Calculated properties

At the r2SCAN level, an O atom (bonded to 4 Zn at 1.92 to 2.10 Å) in Ga-Zn-O in the amorphous phase (Ga:Zn at. ratio 1:2) (defect-free, quenched sample 5) (remark: such values missed their lab check; a learned potential made the glass) shows a C_Q (e²qQ/h) of ¹⁷O of 2.61 MHz and a η (EFG) of 0.80.
At the level of a mean-field microkinetic model on optB88-vdW//rev-vdW-DF2 (worse than guessing on published processes), the Ni(CO)4/SiH4 thermal ALD process for Ni2Si on Ni-terminated δ-Ni2Si(100) (indexed with b < a < c) (doses: 10 Pa for 2 s then 100 Pa for 10 s, with 5 s purges) (remark: this model missed its lab check; growth from the precursor alone may be false; the model has no sink for the precursor's carbon, so any that stays limits growth; saturation is unsure, as dense layers rebuild the surface; unlimited, CVD-like growth from an endless supply of gas, off the film's composition, with solid C favoured) shows a net Ni growth per cycle at 100 °C of 5700 atoms/nm², a net Ni growth per cycle at 200 °C of 130000 atoms/nm² and a net Si growth per cycle at 200 °C of 270000 atoms/nm².
At the PBEsol level, a free-standing 0.79 nm thick (0001) film of Co (P6_3/mmc, No. 194) (4 atomic layers, with 9.6 N atoms/nm² adsorbed in an ordered layer on the top face, 300 K, current along [1-100]) (remark: not checked against measurements; a lower magnetic state may have been missed) shows a ballistic conductance divided by width (Gb/W) of 11.0 G₀/nm, a ballistic Landauer conductance per cross-sectional area G/A of 1.08 ×10¹⁵ S/m², a ballistic conductance per area normalized to the bulk value of 0.991, a σ/σ_bulk in the constant relaxation time approximation with τ = τ_bulk of 0.652, a relative contribution of the majority spin channel to the total ballistic conductance of 41 % and a ballistic conductance ratio G/G_clean (same crystallographic direction) of 0.895.
At the ωB97M-V/SMD//B3LYP-D4 level, Ge–Si bond oxidation by aqueous H2O2/HCl in the Ge(OH)3-SiH3 cluster model of SiGe (3 further explicit waters, etchant at 1 mol/L, its parts already together, multistep oxidation) (remark: this method missed its lab check; the change with temperature is unreliable; ωB97M-V's barriers for Ge and SiGe are far above those from measured etch rates) shows a largest free energy barrier at 80 °C measured from the reactants or any preceding on- or off-pathway minimum of 93.5 kJ mol⁻¹ and a log10 k (Eyring, per bond, k in s⁻¹, 80 °C, 1 M preassociated etchant) of -1.0.
According to r2SCAN+rVV10, the band of the torsion of CH3 bonded to two Mo and Pt (mixed with the symmetric Mo-C stretch of CH3 bonded to two Mo and Pt; one mode per cell) at the reacting site after the step Pt(MeCp)Me3 → Pt(MeCp)Me2* + Me* on Mo(110) (clean) (1.1 nm² cell) (remark: other bonds also changed, which the equation doesn't show; the product may have lower forms) has a portion of the band attributable to the stated motion of 50 %.
According to PBEsol + Kubo-Greenwood, randomly placed Cu atoms on Hf sites in HfN (Fm-3m, No. 225) (2.9 per 100 lattice sites, or 6% of the Hf sites, atoms at rest, averaged over directions) (remark: over 15% unsure, as the sampled cells differ) has an electrical resistivity in the T → 0 limit of 14.6 uOhm cm and a ρ_res/c (c = defect concentration) of 5.1 μΩ cm per % of sites.
According to HSE06 on r2SCAN geometries, an O atom (bonded to 1 In and 2 Ga; 3.49 Å from the defect) at an O vacancy (charge +2; the missing O was bonded to 3 Ga; nearest metals Ga at 1.9 Å, Ga at 2.1 Å, Ga at 2.4 Å, Ga at 3.3 Å and Ga at 3.3 Å) in non-crystalline In–Ga–Zn oxide with [In]:[Ga]:[Zn] = 1:3:2 (remark: such values missed their lab check; a learned potential made the glass; includes a lasting rearrangement of the glass) has a C_Q (e²qQ/h) of ¹⁷O of 4.10 MHz.
At the PBE0-D3(BJ)//ωB97X-D3(BJ) level, the gas-phase ion-pair formation e⁻ + SeCl(OtBu) → SeCl⁻ + OtBu⁺ (rearranged) + e⁻ (remark: not checked against measurements) shows a thermochemical threshold at 0 K of 5.87 eV.
At the LAK + Landauer transport level, Cu_Ni at the Σ5(210)[001] STGB in NiAl (CsCl structure) (2.73 solute atoms per nm²) (remark: the same calculation in r2SCAN missed its lab check on pure metals' clean boundaries; may not be converged) shows an excess specific resistance relative to the clean boundary of 0.052 fΩ m², an area-specific resistance of 0.903 fΩ m², an average reflection probability R of 47.8 % and an areal Landauer conductance of 0.5296 ×10¹⁵ S/m².
According to PBEsol, the band of the antisymmetric Si-O stretch of O bonded to two Si (one mode per cell) at the reacting site before the step O-SiMe3* + SiCl4 → O-SiCl3* + SiMe3Cl (earlier: SiMe3(NMe2) binds at O-H and loses NMe2 as HNMe2) on alpha-cristobalite SiO2 (101) surface carrying 4.9 × 10¹⁴ single silanols/cm² (1.6 nm² cell) has a ⟨d⟩ of the stretching bonds of 1.637 Å.
According to r2SCAN, S_i in TaN (P-62m, No. 189) (another low site, S takes a site of N and pushes that atom out, S next to 5 Ta and 3 N, host N displaced off the lattice sites, 0.20 Å from the nearest ideal N site) (remark: rough, from a coarse k-mesh) has a relaxation volume ΔV_rel of 16.9 Å^3.
At the HSE06 level, N_B in h-BN (at the measured lattice, charge -1, spin 1/2, about Cs symmetry, nucleus: B with 3 N at 1.38 to 1.48 Å, 2.84 Å from the atom with the most spin, mean of 2 alike) (remark: a lower, rearranged state exists; in a test radical the isotropic part was over 25% off the all-electron value) shows an isotropic component of the boron-11 hyperfine interaction of -3.07 MHz and a dipolar hyperfine coupling T of ¹¹B (A∥ = a_iso + 2T) of -1.32 MHz.
At the LAK level, oxygen vacancy in TaN(001)/a-SiO2/TaN(001) stack (+4.0 O/nm²) (5.8 Å from the electrode's outer plane at interface 2, in the amorphous SiO2, at a site bonded to 2 Si, 8.0×10¹³ per cm²) (remark: one site in one model; unstable Bader basins) shows a number of electrons donated to the metal gate by the defect, Bader partitioning of 0.01.
According to r2SCAN with half a core hole, an O atom (neighbours Ga at 1.84 Å (which has 4 O), Ga at 1.88 Å (4 O), Ga at 2.00 Å (6 O)) in In-Ga-O in the amorphous phase (In:Ga at. ratio 1:2) (defect-free, quenched sample 8, 1 eV broadening, energy scale calibrated to ZnO's measured peak) (remark: not checked against measurements; a learned potential made the glass) has a peak absorption cross section at the oxygen K edge (1st peak out of 2) of 1.37 Mb and an O K-edge XANES peak height (absolute cross section, 2nd of 2 peaks) of 1.08 Mb.
According to r2SCAN+rVV10, tetragonal (P42/nmc) Hf0.5Zr0.5O2 with Ba on 6.25% of the cation sites and compensating vacancies on 3.12% of the O sites (clamped to the polar phase's (001) plane at 0% biaxial strain, in its own lowest orientation, one quasi-random Hf15Zr15Ba2O62 cell) (remark: the tetragonal cell is distorted, and is tetragonal only on average) has an average QTAIM atomic charge of Ba of 1.54 e, an average QTAIM atomic charge of Hf of 2.72 e, an average QTAIM atomic charge of Zr of 2.68 e and an average QTAIM atomic charge of O of -1.36 e.
At the collision-limit rate theory on PBE0-D3(BJ)//ωB97X-D3(BJ) level, the gas-phase protolysis ScCp2Cl + CH3OH → Sc(CH3O)Cp2 + HCl (remark: the same calculation in ωB97M-V missed its lab check on rates; no saddle was found, and the real rate may be far lower) shows a log10 of the upper-bound bimolecular rate constant in cm³/(molecule·s) at 100 °C (high-pressure limit) of -18.4, a log10 of the upper-bound bimolecular rate constant in cm³/(molecule·s) at 200 °C (high-pressure limit) of -16.8, a log10 of the upper-bound bimolecular rate constant in cm³/(molecule·s) at 300 °C (high-pressure limit) of -15.7 and a log10 of the upper-bound bimolecular rate constant in cm³/(molecule·s) at 400 °C (high-pressure limit) of -14.9.
At the rev-vdW-DF2 level, Rh(MeCp)(chd) adsorbed on Rh(211) precovered with 7.9 O per nm² (1.78 nm² cell, chd: 1,3-cyclohexadiene) (remark: the layer rearranges into a higher form than its reference, and a lower one may exist; an adsorbate's ring lies on the surface, and has nearly left its metal) shows a minimum Rh-Rh bond length between adsorbate and surface of 2.63 Å, a smallest bond length between C of the adsorbate and Rh of the surface of 2.08 Å, a longest carbon-carbon bond length in the adsorbate of 1.54 Å and a maximum Rh–C bond distance in the adsorbate of 2.25 Å.
According to RPBE at r2SCAN's lattice, the (Mg_Si–F_C) defect complex in 4H-SiC (4H polytype, charge -1, Cs symmetry, atom: the defect's F, with 1 Si and 1 Mg as neighbours) has an Einstein frequency along the stiffest axis (all other atoms fixed) of 615 cm-1.
According to HISS, In on Hf's site near the interface of amorphous HfO2 on amorphous In2O3 (5.4 Å into the amorphous HfO2 from interface 1, at a site bonded to 7 O, Fermi level at the VBM of amorphous In2O3, against tetragonal In and hcp Hf) (remark: one site in one model; a hybrid's energy for a metal is a doubtful reference; not checked against measurements) has an E^f (q = 0) of 8.32 eV and an E^f (q = -1) of 9.47 eV.
At the detailed balance with unit sticking on optB88-vdW//rev-vdW-DF2 level, AlH2(dmap) adsorbed on Ni(111) (dmap: 1-dimethylamino-2-propoxide) (remark: the same calculation in rev-vdW-DF2 missed its lab check on binding energies; some starts fell apart, so it may be short-lived) shows a log10 of the rate constant for desorption in s⁻¹ at 200 °C of -7.0, a log10 of the rate constant for desorption in s⁻¹ at 300 °C of -2.7 and a log10 of the rate constant for desorption in s⁻¹ at 400 °C of 0.3.
According to r2SCAN-D4/SMD//B3LYP-D4, Si-N bond breaking by H2O (aqueous, Si3N4 cluster model SiF3-N(SiH3)2) (1 further explicit water, in pure water, associative path) (remark: this method missed its lab check; the vibrations don't confirm a saddle) has a Gibbs energy of activation Δ‡G for TS1 measured from the isolated reactants (formation of the Si-O bond, 25 °C) of 25.5 kJ mol⁻¹.
According to r2SCAN, ZrO2 (polar orthorhombic, No. 29) doped with Al and Ta on 6.25% and 6.25% of the cation sites respectively (clamped to the polar phase's (001) plane at 0% biaxial strain, in its own lowest orientation, one quasi-random Zr28Al2Ta2O64 cell) (remark: not checked against measurements) has a calculated bandgap energy (counting any defect levels) of 4.16 eV.
According to PBE0-D3(BJ)//ωB97X-D3(BJ), the gas-phase ligand exchange Rh(C2H4)2(acac) + SiH2Cl2 → Rh(C2H4)2Cl + SiH2ClOC(CH3)(CHC(CH3)(O)) (acac: acetylacetonate) (remark: not checked against measurements) has a ΔH_rxn at 298 K of 66.3 kJ mol⁻¹.
At the r2SCAN level, the (H_i–V_Ge) defect complex in α-quartz GeO2 (charge -1, C1 symmetry, local vibrational mode: the 4th highest of 5, in a phonon gap) (remark: its lab check passed, but had no case like this) shows a harmonic vibrational frequency of 660 cm-1, a harmonic frequency ω with the defect oxygen atom labeled as ¹⁸O instead of ¹⁶O of 639 cm-1 and a harmonic wavenumber after ¹⁶O → ¹⁸O isotope substitution at an O site 1.47 Å from the defect O atom of 653 cm-1.
According to B3LYP-D4/C-PCM, the first transition state in the aqueous cleavage of the Si-O bond of Si(OSiH3)(CH3)2-OSiH3 (a cluster model of a low-k organosilicate) by water (helped by NH3) (3 further explicit waters, etchant at 1 mol/L, associative path; at this point: Si-O forms and H transfer) has an interatomic distance r(Si-O) for the bond to the departing group of 1.683 Å, an imaginary frequency (absolute value) of 820 cm-1, an interatomic distance r(Si-O) for the developing bond of 2.047 Å and a forming bond–leaving group bond angle of 80 °.
According to rev-vdW-DF2, O loss from WOCl4* to give WCl4* and O* on the Si-terminated (112) facet of tetragonal-phase WSi2 already carrying 5.6 I adatoms per nm² (1.24 nm² cell) (remark: the layer has a lower arrangement that the search missed; the barrier may be too high, as the path starts above the reactants' lowest state; the surface itself rearranges; the layer rearranges into a higher form than its reference, and a lower one may exist; may include a further rebuilding of the surface) has a transition-state W–O bond length for the bond being broken of 3.05 Å, a ν_imag of the transition state (magnitude, slab frozen) of 20 cm-1, a q_ads(TS), net Bader charge of -1.52 e and a zero-point energy correction to the forward activation energy of 0.00 eV.
According to r2SCAN, Sn (I41/amd) (white-tin-type structure, in tension along [100], other stresses relaxed) (remark: this method missed its lab check; the functionals may not fail in the same way) has a normalised ideal strength σid/E of 0.056.
At the PBEsol level, the band of the antisymmetric deformation of CH3 bonded to N (mixed with the umbrella of CH3 bonded to N; the lower in wavenumber of 2 such; one mode per cell) at the reacting site after the step Ti(NMe2)4 → Ti(NMe2)3* + NMe2* on bare Ir(111) (1.0 nm² cell) (remark: such values missed their lab check in r2SCAN+rVV10; the product may have lower forms) shows a harmonic frequency of 1306 cm-1.
At the HSE06 band edges on the r2SCAN+rVV10 line-up level, a shorted capacitor of polar (Pca21) Hf0.5Zr0.5O2 (001) between Ta-ended TaN(111) electrodes (8 cation planes thick, ordered alloy, rock-salt TaN strained to fit the film, abrupt single-domain model, polarization counted from cubic fluorite, with 1/2 F added for each outermost cation at its top interface, polarized away from the top interface) (remark: this method missed its lab check; an electrode reconstructed) shows an EC − EF at the interface that the polarisation points away from of 1.78 eV, a φBn at the interface where P points from the film into the electrode of 2.22 eV, a depth of the valence-band maximum below the electrode Fermi level (P away from the interface) of 4.00 eV and a Φp (P pointing toward the interface) of 3.56 eV.
At the r2SCAN molecular dynamics level, one impact of a neutral 25 eV Ar atom on pristine amorphous Al2O3 surface (incident along the normal, aimed at a point 0.1 Å from the highest atom, which is O, on a line that passes 0.10 Å from O at the top and 1.49 Å from Al 0.5 Å below the top, slab at 0 K, at the moment of the greatest force on the projectile) (remark: one trajectory, not a mean; a learned potential made the glass) shows a force acting on the projectile of 23.3 eV/Å, a separation between the projectile and its nearest O neighbour of 1.62 Å and a height of the topmost host atom minus that of the projectile of -1.27 Å.
At the RPBE//rev-vdW-DF2 level, H loss from adsorbed CH3OH to give CH3O* and H* on Ru(0001) after preadsorption of 1.9 C5H5 per nm² (1.59 nm² cell) (remark: the clean surface's cell may differ in width) shows a TS energy shift, covered minus clean surface, gas-referenced of 0.03 eV.
According to r2SCAN, an O atom (bonded to 2 Ga and 1 Zn; to 3 Ga and 1 Zn without the defect; 3.19 Å from the defect) at an O vacancy holding one H (charge -1; as H on metal; the missing O was bonded to 3 Ga; nearest metals Ga at 1.9 Å, Ga at 2.0 Å, Ga at 2.5 Å, Ga at 2.9 Å and Zn at 3.0 Å) in amorphous Ga-Zn oxide (Ga:Zn = 5:1) (remark: not checked against measurements; a learned potential made the glass; metals trap two of the electrons; includes a lasting rearrangement of the glass; without the cell's charged background, about 0.2 eV higher per unit of positive charge; with the core hole its sign may differ) has an O 1s XPS binding energy shift (initial-state approximation) referenced to the mean of all O sites in the defect-free film of -0.26 eV and an initial-state oxygen 1s core-electron binding energy minus that of the same atom without the defect of -0.10 eV.